{"compound": "aluminum (Al)", "space_group": "Fm3̄m", "system": "cleavage fracture on a (111) plane decorated with W_Al substitutional defects, 3.63 W atoms/nm² (1 per 4 primitive surface cells), charge-neutral supercell, cleaved between atomic layers 2.30 Å apart", "method": "DFT (r2SCAN)", "remark": "this method missed its lab check", "change in the relaxed work of separation per W atom (its segregation energy from the crystal to the new surface, negative if it embrittles) [eV]": 0.55, "relative change in the relaxed work of separation (from the pure crystal's) [%]": 17.0}